DFT results

Hg6SeS2Te3 [P31m] / Stillinger-Weber (force field) (remark: without LO-TO splitting) / maximum zone-center phonon frequency (no LO-TO splitting): 325 cm-1
Ag₂I₃ [#167] / DFT (PBE) / E_f: -0.3 eV/atom
B₄SbP₃ [#215], +3% isotropic strain within the (110) plane / PBE+D3(BJ) / electron band mass: 0.32 m₀
Ba₂TiSnO₆ [#225] / DFT (PBEsol) / static εr: 31